Calculated properties

Formula & Space group & System & Functional & Remark & Result \\
\hline
NiSi2 & Fm-3m, No. 225 & isolated 3.05 nm thick (110) slab, 16 atomic layers & r2SCAN meta-GGA & - & N(EF) 0.254 states/(eV atom) \\
amorphous SiO2 bearing 4.1 OH groups per square nanometer & - & adsorbed product of the step O-H* + (O)2TaCl3* → (O)3TaCl2* + HCl (earlier: TaCl5 binds at O-H and loses Cl as HCl, then the grafted group loses Cl as HCl to another O-H), coverage 0.69 per nm² & r2SCAN on r2SCAN+rVV10 geometries & one small patch, and a learned potential made the glass; the surface is metastable, as it has a lower form; the product may have lower forms & ΔE_vac relative to the adsorbate-free surface 0.13 eV \\
clean Cu(111) & - & reaction [C4H10N]* + HfCl4 → Cl* + [C4H10N]HfCl3 at a full inhibitor layer of butylamine (bound by BuNH2 → C4H10N* + ½ H2; 6.1 per nm²), 1.48 nm² cell & r2SCAN+rVV10 & not checked against measurements; from a constrained structure, not a true saddle & transition-state energy relative to the separated reactants 2.03 eV; activation barrier relative to the adsorbed state 2.33 eV \\
underdense amorphous InGaZnO4 of density 5.24 g/cm³ & - & O atom (bonded to 2 In and 1 Ga; 3.69 Å from the defect) at an O vacancy holding one H (charge -1; as H on metal; the missing O was bonded to 2 Ga and 1 Zn; nearest metals Ga at 1.4 Å, Ga at 1.4 Å, Zn at 1.9 Å, Ga at 3.8 Å and In at 3.8 Å) & r2SCAN meta-GGA & such values missed their lab check; a learned potential made the glass; metals trap two of the electrons, and in HSE06 such forms are almost never as stable as charge +1 & C_Q (e²qQ/h) of ¹⁷O 5.25 MHz; EFG asymmetry parameter η 0.20 \\
a 3-layer stack of WS2 in AbA BcB CbC stacking & - & sites lettered from the bottom, anions in capitals & optB86b-vdW & not checked against measurements & difference in mean electrostatic potential at the atomic sites (layer 2 minus layer 1, counted from the bottom) -49.6 mV; difference in mean electrostatic potential at the atomic sites (layer 3 minus layer 2, counted from the bottom) -7.8 mV \\
HfN & Fm-3m, No. 225 & F bound to the Hf vacancy, F next to 3 Hf and 4 N & r2SCAN meta-GGA & - & F vibrational energy ħω (lowest of three modes, frozen host lattice) 40 meV; F LVM energy (middle of 3 modes, fixed host) 63 meV; vibrational quantum hν of F in a rigid host (stiffest of three modes) 63 meV \\
product complex of the gas-phase silylation Mo(N(CH3)2)4 + SiH4 → Mo(N(CH3)2)3(SiH3) + HN(CH3)2 & - & singlet & ωB97X-D3(BJ) & - & S_rel (298 K, 1 bar, separated reactants as zero) -145.2 J/(mol K); Hirshfeld group charge Q of the atoms originating from the first reactant 0.15 e \\
cassiterite (SnO2) & - & V_{Sn}–V_{O} center, charge -1, spin 1/2, about C1 symmetry, nucleus: O with 3 Sn at 2.07 to 2.08 Å, 2.63 Å from the atom with the most spin & r2SCAN on HSE06 geometries & in a test radical the isotropic part was over 25% off the all-electron value & ¹⁷O Fermi contact term -15.5 MHz; axial component of the ¹⁷O hyperfine tensor, (A∥ − A_iso)/2 -14.2 MHz \\